## Au₂SnTe₃ (space group Imm2, orthorhombic)
r2SCAN+rVV10 results
interband part of Im ε(ω) at a photon energy of 0.5 eV: 18
interband part of Im ε(ω) at a photon energy of 0.75 eV: 15
interband part of Im ε(ω) at a photon energy of 1 eV: 15
interband part of Im ε(ω) at a photon energy of 1.25 eV: 13
interband part of Im ε(ω) at a photon energy of 1.5 eV: 9.9
interband part of Im ε(ω) at a photon energy of 2 eV: 8.3

## Mg₄ZrZn₅ (space group P4/mmm, tetragonal)
r²SCAN results
interband part of Im ε(ω) at a photon energy of 3 eV: 12
interband part of Im ε(ω) at a photon energy of 5 eV: 2.6

## Ag2HgSnTe4 (space group I-42m)
r2SCAN+rVV10 results
interband part of Im ε(ω) at a photon energy of 0.5 eV: 4.0
interband part of Im ε(ω) at a photon energy of 0.75 eV: 4.7
interband part of Im ε(ω) at a photon energy of 1 eV: 6.4
interband part of Im ε(ω) at a photon energy of 1.25 eV: 9.2
interband part of Im ε(ω) at a photon energy of 1.5 eV: 8.4
interband part of Im ε(ω) at a photon energy of 2 eV: 6.2

## Ca2RhGe (space group Amm2)
r²SCAN results
interband part of Im ε(ω) at a photon energy of 3 eV: 6.0
interband part of Im ε(ω) at a photon energy of 5 eV: 4.3

## Y5RhPt2 (space group Pbam)
r²SCAN results
interband part of Im ε(ω) at a photon energy of 0.5 eV: 77
interband part of Im ε(ω) at a photon energy of 0.75 eV: 50
interband part of Im ε(ω) at a photon energy of 1 eV: 36
interband part of Im ε(ω) at a photon energy of 1.25 eV: 25
interband part of Im ε(ω) at a photon energy of 1.5 eV: 24
interband part of Im ε(ω) at a photon energy of 2 eV: 16

## NdCoAl₄ (space group Pmma, orthorhombic)
r²SCAN results
interband part of Im ε(ω) at a photon energy of 0.5 eV: 21
interband part of Im ε(ω) at a photon energy of 0.75 eV: 21
interband part of Im ε(ω) at a photon energy of 1 eV: 29
interband part of Im ε(ω) at a photon energy of 1.25 eV: 45
interband part of Im ε(ω) at a photon energy of 1.5 eV: 41
interband part of Im ε(ω) at a photon energy of 2 eV: 23

## CaCu5-type YFe₅
r²SCAN results
interband part of Im ε(ω) at a photon energy of 0.5 eV: 48
interband part of Im ε(ω) at a photon energy of 0.75 eV: 43
interband part of Im ε(ω) at a photon energy of 1 eV: 32
interband part of Im ε(ω) at a photon energy of 1.25 eV: 30
interband part of Im ε(ω) at a photon energy of 1.5 eV: 22
interband part of Im ε(ω) at a photon energy of 2 eV: 19

## LiTa₃B₈ (space group P6/mmm, hexagonal)
r²SCAN results
interband part of Im ε(ω) at a photon energy of 3 eV: 13
interband part of Im ε(ω) at a photon energy of 5 eV: 7.6

## Y₂ZrGa₉ (space group P4/mmm, tetragonal)
r²SCAN results
interband part of Im ε(ω) at a photon energy of 0.5 eV: 120
interband part of Im ε(ω) at a photon energy of 0.75 eV: 42
interband part of Im ε(ω) at a photon energy of 1 eV: 24
interband part of Im ε(ω) at a photon energy of 1.25 eV: 22
interband part of Im ε(ω) at a photon energy of 1.5 eV: 29
interband part of Im ε(ω) at a photon energy of 2 eV: 30

## Sr₂Al₇Ge (space group P4mm, tetragonal)
r²SCAN results
interband part of Im ε(ω) at a photon energy of 3 eV: 22
interband part of Im ε(ω) at a photon energy of 5 eV: 4.3

## Pd₆In₂B (space group P4/mmm, tetragonal)
r²SCAN results
interband part of Im ε(ω) at a photon energy of 0.5 eV: 41
interband part of Im ε(ω) at a photon energy of 0.75 eV: 49
interband part of Im ε(ω) at a photon energy of 1 eV: 62
interband part of Im ε(ω) at a photon energy of 1.25 eV: 44
interband part of Im ε(ω) at a photon energy of 1.5 eV: 34
interband part of Im ε(ω) at a photon energy of 2 eV: 16

## LaAg₄Ga₈ (space group I4/mmm, tetragonal)
r²SCAN results
interband part of Im ε(ω) at a photon energy of 3 eV: 14
interband part of Im ε(ω) at a photon energy of 5 eV: 4.3

## Ba2PdAu (space group P21/m)
r²SCAN results
interband part of Im ε(ω) at a photon energy of 0.5 eV: 9.2
interband part of Im ε(ω) at a photon energy of 0.75 eV: 8.7
interband part of Im ε(ω) at a photon energy of 1 eV: 10
interband part of Im ε(ω) at a photon energy of 1.25 eV: 11
interband part of Im ε(ω) at a photon energy of 1.5 eV: 15
interband part of Im ε(ω) at a photon energy of 2 eV: 12

## Ta₆W₅Ga (space group Immm, orthorhombic)
r²SCAN results
interband part of Im ε(ω) at a photon energy of 3 eV: 18
interband part of Im ε(ω) at a photon energy of 5 eV: 18

## TiNbP₂ (space group P3̄m1, trigonal)
r²SCAN results
interband part of Im ε(ω) at a photon energy of 0.5 eV: 67
interband part of Im ε(ω) at a photon energy of 0.75 eV: 34
interband part of Im ε(ω) at a photon energy of 1 eV: 30
interband part of Im ε(ω) at a photon energy of 1.25 eV: 28
interband part of Im ε(ω) at a photon energy of 1.5 eV: 27
interband part of Im ε(ω) at a photon energy of 2 eV: 20

## MgAu₃ (space group I4/mmm, tetragonal)
r²SCAN results
interband part of Im ε(ω) at a photon energy of 3 eV: 7.7
interband part of Im ε(ω) at a photon energy of 5 eV: 4.3

## Ca6Au5In (space group Cmmm)
r²SCAN results
interband part of Im ε(ω) at a photon energy of 3 eV: 6.1
interband part of Im ε(ω) at a photon energy of 5 eV: 5.1

## LaAuGa2 (space group Cmcm)
r²SCAN results
interband part of Im ε(ω) at a photon energy of 3 eV: 12
interband part of Im ε(ω) at a photon energy of 5 eV: 8.1

## PdPtAg (space group P3m1, trigonal)
r²SCAN results
interband part of Im ε(ω) at a photon energy of 0.5 eV: 61
interband part of Im ε(ω) at a photon energy of 0.75 eV: 53
interband part of Im ε(ω) at a photon energy of 1 eV: 41
interband part of Im ε(ω) at a photon energy of 1.25 eV: 30
interband part of Im ε(ω) at a photon energy of 1.5 eV: 24
interband part of Im ε(ω) at a photon energy of 2 eV: 15

## SrLa₄In₅ (space group P4/mmm, tetragonal)
r²SCAN results
interband part of Im ε(ω) at a photon energy of 0.5 eV: 38
interband part of Im ε(ω) at a photon energy of 0.75 eV: 33
interband part of Im ε(ω) at a photon energy of 1 eV: 41
interband part of Im ε(ω) at a photon energy of 1.25 eV: 39
interband part of Im ε(ω) at a photon energy of 1.5 eV: 30
interband part of Im ε(ω) at a photon energy of 2 eV: 22

## V₃AlB₄ (space group Pmmm, orthorhombic)
r²SCAN results
interband part of Im ε(ω) at a photon energy of 0.5 eV: 35
interband part of Im ε(ω) at a photon energy of 0.75 eV: 32
interband part of Im ε(ω) at a photon energy of 1 eV: 30
interband part of Im ε(ω) at a photon energy of 1.25 eV: 24
interband part of Im ε(ω) at a photon energy of 1.5 eV: 21
interband part of Im ε(ω) at a photon energy of 2 eV: 21

## Ca₃CuIn₃Si₂ (space group P6̄2m, hexagonal)
r²SCAN results
interband part of Im ε(ω) at a photon energy of 0.5 eV: 9.0
interband part of Im ε(ω) at a photon energy of 0.75 eV: 9.6
interband part of Im ε(ω) at a photon energy of 1 eV: 28
interband part of Im ε(ω) at a photon energy of 1.25 eV: 39
interband part of Im ε(ω) at a photon energy of 1.5 eV: 33
interband part of Im ε(ω) at a photon energy of 2 eV: 31

## ScPdZnGa (space group F4̄3m, cubic)
r²SCAN results
interband part of Im ε(ω) at a photon energy of 3 eV: 10
interband part of Im ε(ω) at a photon energy of 5 eV: 11

## Ru₃Ir₅ (space group I4̄m2, tetragonal)
r²SCAN results
interband part of Im ε(ω) at a photon energy of 0.5 eV: 81
interband part of Im ε(ω) at a photon energy of 0.75 eV: 53
interband part of Im ε(ω) at a photon energy of 1 eV: 52
interband part of Im ε(ω) at a photon energy of 1.25 eV: 47
interband part of Im ε(ω) at a photon energy of 1.5 eV: 44
interband part of Im ε(ω) at a photon energy of 2 eV: 40

## Ta₆GaSb (space group Pm3̄, cubic)
r²SCAN results
interband part of Im ε(ω) at a photon energy of 0.5 eV: 64
interband part of Im ε(ω) at a photon energy of 0.75 eV: 32
interband part of Im ε(ω) at a photon energy of 1 eV: 27
interband part of Im ε(ω) at a photon energy of 1.25 eV: 26
interband part of Im ε(ω) at a photon energy of 1.5 eV: 29
interband part of Im ε(ω) at a photon energy of 2 eV: 27

## Sc₄Rh₂PtGa (space group R3̄m, rhombohedral)
r²SCAN results
interband part of Im ε(ω) at a photon energy of 3 eV: 9.0
interband part of Im ε(ω) at a photon energy of 5 eV: 13

## Sr₅Ca₂Sn₃N₂ (space group Cmmm, orthorhombic)
r²SCAN results
interband part of Im ε(ω) at a photon energy of 0.5 eV: 8.5
interband part of Im ε(ω) at a photon energy of 0.75 eV: 3.6
interband part of Im ε(ω) at a photon energy of 1 eV: 4.9
interband part of Im ε(ω) at a photon energy of 1.25 eV: 10
interband part of Im ε(ω) at a photon energy of 1.5 eV: 13
interband part of Im ε(ω) at a photon energy of 2 eV: 11

## NbPd₂ (space group Immm, orthorhombic)
r²SCAN results
interband part of Im ε(ω) at a photon energy of 3 eV: 21
interband part of Im ε(ω) at a photon energy of 5 eV: 9.2

## BaSr3Pd (space group Pm-3m)
r²SCAN results
interband part of Im ε(ω) at a photon energy of 3 eV: 4.4
interband part of Im ε(ω) at a photon energy of 5 eV: 1.4

## filled beta-manganese Mo₃Co₂N
r²SCAN results
interband part of Im ε(ω) at a photon energy of 3 eV: 23
interband part of Im ε(ω) at a photon energy of 5 eV: 10

## RhPt₂Ge₄ (space group C2/m, monoclinic)
r²SCAN results
interband part of Im ε(ω) at a photon energy of 0.5 eV: 41
interband part of Im ε(ω) at a photon energy of 0.75 eV: 30
interband part of Im ε(ω) at a photon energy of 1 eV: 26
interband part of Im ε(ω) at a photon energy of 1.25 eV: 32
interband part of Im ε(ω) at a photon energy of 1.5 eV: 28
interband part of Im ε(ω) at a photon energy of 2 eV: 21

## Ca₂Ag₃GaSn₄ (space group P4̄m2, tetragonal)
r²SCAN results
interband part of Im ε(ω) at a photon energy of 3 eV: 16
interband part of Im ε(ω) at a photon energy of 5 eV: 4.5